Simulation summary

Compound & Case & Theory & Remark & Result \\
\hline
surface step NH₃* + O* → NH₂* + OH* on the (100) face of rhodium & - & harmonic transition-state theory on RPBE//rev-vdW-DF2 & the barrier may be too low, as DFT didn't follow the whole path & log10 of the forward rate constant in s⁻¹ (200 °C, per site at unit coverages) 6.7; log10 of the forward rate constant in s⁻¹ (300 °C, per site at unit coverages) 7.5; log10 of the forward rate constant in s⁻¹ (400 °C, per site at unit coverages) 8.0; log10 of the backward rate constant in s⁻¹ (300 °C, per site at unit coverages) 7.5 \\
loss of one H atom from adsorbed HCOOH to the Ru(0001) surface, leaving HCOO* and H*, at a CH₂CHCHCH₂ precoverage of 2.0 per nm² & 1.02 nm² cell & harmonic transition-state theory on optB88-vdW//rev-vdW-DF2 & the same calculation in rev-vdW-DF2 missed its lab check on clean surfaces' barriers & log10 of the forward rate constant in s⁻¹ (200 °C) 13.0; log10 of the forward rate constant in s⁻¹ (300 °C) 13.1; log10 of the forward rate constant in s⁻¹ (400 °C) 13.1; log10 of the backward rate constant in s⁻¹ (300 °C, per site at unit coverages) 4.3 \\
PH₂* → PH* + H*, Al/Cu-terminated θ-CuAl₂(101) & - & harmonic transition-state theory on RPBE//rev-vdW-DF2 & - & log10 of the forward rate constant in s⁻¹ (200 °C) 6.1; log10 of the forward rate constant in s⁻¹ (300 °C) 7.4; log10 of the forward rate constant in s⁻¹ (400 °C) 8.2; log10 of the backward rate constant in s⁻¹ (300 °C, per site at unit coverages) 5.7 \\
the reaction Al(N(CH3)2)2* + CuI* → Al(N(CH3)2)2I* + Cu* on Al/Cu-terminated η2-CuAl(001) (axes b < c < a) & - & harmonic transition-state theory on optB88-vdW//rev-vdW-DF2 & the same calculation in rev-vdW-DF2 missed its lab check on barriers & log10 of the forward rate constant in s⁻¹ (200 °C, per site at unit coverages) 4.2; log10 of the forward rate constant in s⁻¹ (300 °C, per site at unit coverages) 5.6; log10 of the forward rate constant in s⁻¹ (400 °C, per site at unit coverages) 6.6; log10 of the backward rate constant in s⁻¹ (300 °C, per site at unit coverages) 7.9 \\
Al(dmap)I2* → AlI₂* + dmap* step on the aluminum-terminated Ni₂Al₃(10-11) surface & dmap: 1-dimethylamino-2-propoxide & harmonic transition-state theory on optB88-vdW//rev-vdW-DF2 & the same calculation in rev-vdW-DF2 missed its lab check on barriers; the barrier may be far too high, as the path may not begin at the reactant's lowest pose; DFT didn't follow the whole path; further bonds break past the saddle & log10 of the forward rate constant in s⁻¹ (200 °C) 6.3; log10 of the forward rate constant in s⁻¹ (300 °C) 7.6; log10 of the forward rate constant in s⁻¹ (400 °C) 8.5; log10 of the backward rate constant in s⁻¹ (300 °C, per site at unit coverages) 4.3; log10 of the reaction probability per collision from the gas (300 °C) 0.0 \\
RuAl(100) surface reaction Al(CH₃)₂Cl* → Al(CH₃)₂* + Cl* (Al-terminated slab, 14.9 at./nm² of preadsorbed Al) & 1.07 nm² cell & harmonic transition-state theory on RPBE//rev-vdW-DF2 & the layer is metastable; may be too fast, as any rise to the separated fragments isn't counted & log10 of the forward rate constant in s⁻¹ (200 °C) 11.3; log10 of the forward rate constant in s⁻¹ (300 °C) 11.7; log10 of the forward rate constant in s⁻¹ (400 °C) 12.0; log10 of the reaction probability per collision from the gas (300 °C) -1.2 \\
CH₃OH(ads) → CH₂OH(ads) + H(ads) on acetylacetonate-covered Ir(211) (1.6 ligands/nm²) & 1.82 nm² cell, acac: acetylacetonate & harmonic transition-state theory on rev-vdW-DF2 & this method missed its lab check on clean surfaces' barriers; the layer has a lower arrangement that the search missed; the layer rearranges into a higher form than its reference, and a lower one may exist; the search may have missed a lower arrangement of the layer & log10 of the forward rate constant in s⁻¹ (200 °C) 6.6; log10 of the forward rate constant in s⁻¹ (300 °C) 7.6; log10 of the forward rate constant in s⁻¹ (400 °C) 8.3; log10 of the backward rate constant in s⁻¹ (300 °C, per site at unit coverages) 2.0 \\
reaction MoO2(acac)2* → MoO2(CH3C(O)CHC(CH2)O)(acac)* + H* on Mo(321) precovered with 5.4 Si per nm² & 1.67 nm² cell, acac: acetylacetonate & harmonic transition-state theory on optB88-vdW//rev-vdW-DF2 & the same calculation in rev-vdW-DF2 missed its lab check on clean surfaces' barriers; may be too fast, as any rise to the separated fragments isn't counted & log10 of the forward rate constant in s⁻¹ (200 °C) 6.7; log10 of the forward rate constant in s⁻¹ (300 °C) 7.6; log10 of the forward rate constant in s⁻¹ (400 °C) 8.3; log10 of the reaction probability per collision from the gas (300 °C) 0.0 \\
dissociation of adsorbed Al(CH₃)₂Cl into adsorbed Al(CH₃)Cl and CH₃ on mixed Al/Rh-terminated RhAl(110) precovered with 15.8 aluminum atoms per nm² & 1.01 nm² cell & harmonic transition-state theory on RPBE//rev-vdW-DF2 & the surface itself rearranges; may be too fast, as any rise to the separated fragments isn't counted & log10 of the forward rate constant in s⁻¹ (200 °C) 12.5; log10 of the forward rate constant in s⁻¹ (300 °C) 12.5; log10 of the forward rate constant in s⁻¹ (400 °C) 12.6; log10 of the reaction probability per collision from the gas (300 °C) -1.3 \\
the reaction SiF2I* → SiFI* + F* on Mo/Si-terminated tetragonal MoSi2(110) & - & harmonic transition-state theory on optB88-vdW//rev-vdW-DF2 & the same calculation in rev-vdW-DF2 missed its lab check on barriers & log10 of the forward rate constant in s⁻¹ (200 °C) 2.5; log10 of the forward rate constant in s⁻¹ (300 °C) 4.2; log10 of the forward rate constant in s⁻¹ (400 °C) 5.4; log10 of the backward rate constant in s⁻¹ (300 °C, per site at unit coverages) 11.5 \\
surface reaction of adsorbed ZrCl₄ with adsorbed H, giving adsorbed ZrCl₃ and HCl, on the Al-terminated (110) face of D0₂₃-type ZrAl₃ & - & harmonic transition-state theory on optB88-vdW//rev-vdW-DF2 & the same calculation in rev-vdW-DF2 missed its lab check on barriers & log10 of the forward rate constant in s⁻¹ (200 °C, per site at unit coverages) -12.1; log10 of the forward rate constant in s⁻¹ (300 °C, per site at unit coverages) -7.4; log10 of the forward rate constant in s⁻¹ (400 °C, per site at unit coverages) -4.2; log10 of the backward rate constant in s⁻¹ (300 °C, per site at unit coverages) 11.1 \\
the reaction SiH2I2* → SiH2I* + I* on Si-terminated CoSi2(111) precovered with 3.4 acac per nm² & 1.49 nm² cell, acac: acetylacetonate & harmonic transition-state theory on RPBE//rev-vdW-DF2 & the surface itself rearranges; the layer rearranges into a lower form than its reference; the layer has a lower arrangement that the search missed; counts from the reactant's rearranged layer; the top may be too high, as its layer is in a higher form than the reactant's; the barrier may be too low, as DFT didn't follow the whole path; a lower path may have been missed; the reactant is unbound in this method, so this means little & log10 of the forward rate constant in s⁻¹ (200 °C) -17.1; log10 of the forward rate constant in s⁻¹ (300 °C) -12.0; log10 of the forward rate constant in s⁻¹ (400 °C) -8.5 \\
the reaction SiH3N(CH3)2* → SiH2N(CH3)2* + H* on Ni/Si-terminated NiSi(010) (axes b < a < c) & - & harmonic transition-state theory on rev-vdW-DF2 & this method missed its lab check on barriers & log10 of the forward rate constant in s⁻¹ (200 °C) 13.0; log10 of the forward rate constant in s⁻¹ (300 °C) 13.1; log10 of the forward rate constant in s⁻¹ (400 °C) 13.1; log10 of the backward rate constant in s⁻¹ (300 °C, per site at unit coverages) 7.0; log10 of the reaction probability per collision from the gas (300 °C) 0.0 \\
the reaction TaBr* → Ta* + Br* on Si-terminated TaSi2(10-12) precovered with 3.9 Cl per nm² & 1.53 nm² cell & harmonic transition-state theory on rev-vdW-DF2 & this method missed its lab check on clean surfaces' barriers; the layer rearranges into a higher form than its reference, and a lower one may exist; only an estimate, as no saddle converged & log10 of the forward rate constant in s⁻¹ (200 °C) -7.6; log10 of the forward rate constant in s⁻¹ (300 °C) -4.2; log10 of the forward rate constant in s⁻¹ (400 °C) -1.7 \\
hydrogen transfer from CH₃CHCH₂* to the Sc/Si-terminated ScSi(010) surface (c < a < b axis convention) to give CH₃CHCH* and H* & - & harmonic transition-state theory on r2SCAN+rVV10//rev-vdW-DF2 & the same calculation in rev-vdW-DF2 missed its lab check on barriers & log10 of the forward rate constant in s⁻¹ (200 °C) 5.2; log10 of the forward rate constant in s⁻¹ (300 °C) 6.7; log10 of the forward rate constant in s⁻¹ (400 °C) 7.8; log10 of the backward rate constant in s⁻¹ (300 °C, per site at unit coverages) 5.1; log10 of the reaction probability per collision from the gas (300 °C) -2.5 \\
the reaction SiH2Br2* → SiH2Br* + Br* on Si/Ti-terminated C54-TiSi2(131) (axes a < b < c) & - & harmonic transition-state theory on rev-vdW-DF2 & this method missed its lab check on barriers; an adsorbate has partly split; it probably has a faster way to split & log10 of the forward rate constant in s⁻¹ (200 °C) 11.7; log10 of the forward rate constant in s⁻¹ (300 °C) 11.9; log10 of the forward rate constant in s⁻¹ (400 °C) 12.0 \\
surface step CH₃NC(CH₃)O* + O* → CH₃C(O)NCH₂* + OH* on the (111) face of nickel & - & harmonic transition-state theory on rev-vdW-DF2 & this method missed its lab check on barriers; the program warned about an electronic state & log10 of the forward rate constant in s⁻¹ (200 °C, per site at unit coverages) -1.3; log10 of the forward rate constant in s⁻¹ (300 °C, per site at unit coverages) 1.1; log10 of the forward rate constant in s⁻¹ (400 °C, per site at unit coverages) 2.8; log10 of the backward rate constant in s⁻¹ (300 °C, per site at unit coverages) 2.9 \\
reaction Al(EtCp)I* → Al(EtCp)* + I* on Al-terminated NiAl(100) & - & harmonic transition-state theory on RPBE//rev-vdW-DF2 & an adsorbate's ring lies on the surface, and has nearly left its metal; close to its periodic image, so may depend on the cell's size & log10 of the forward rate constant in s⁻¹ (200 °C) 10.9; log10 of the forward rate constant in s⁻¹ (300 °C) 11.3; log10 of the forward rate constant in s⁻¹ (400 °C) 11.5; log10 of the backward rate constant in s⁻¹ (300 °C, per site at unit coverages) 7.9 \\
reaction Sc(Me-amd)Cp2* → Sc(Me-amd)(Cp)* + (Cp)* on Al/Sc-terminated Al3Sc(111) precovered with 10.3 Sc per nm² & 2.03 nm² cell, Me-amd: N,N'-dimethylacetamidinate & harmonic transition-state theory on r2SCAN+rVV10//rev-vdW-DF2 & the same calculation in rev-vdW-DF2 missed its lab check on clean surfaces' barriers; may include the slab's own magnetism; the program warned about an electronic state; an adsorbate's ring lies on the surface, and has nearly left its metal; an adsorbed state may be short-lived; it may split as it lands; the path may rise further; only an estimate, as no saddle converged; may be too fast, as any rise to the separated fragments isn't counted & log10 of the forward rate constant in s⁻¹ (200 °C) 12.6; log10 of the forward rate constant in s⁻¹ (300 °C) 12.6; log10 of the forward rate constant in s⁻¹ (400 °C) 12.6 \\
HfI₄ + H → HfI₃ + HI reaction with all species adsorbed on Hf/N-terminated HfN(100) & - & harmonic transition-state theory on optB88-vdW//rev-vdW-DF2 & the same calculation in rev-vdW-DF2 missed its lab check on barriers; freeing the products takes more than this barrier; a reactant or product has no intact minimum & log10 of the forward rate constant in s⁻¹ (200 °C, per site at unit coverages) -15.2; log10 of the forward rate constant in s⁻¹ (300 °C, per site at unit coverages) -10.2; log10 of the forward rate constant in s⁻¹ (400 °C, per site at unit coverages) -6.6 \\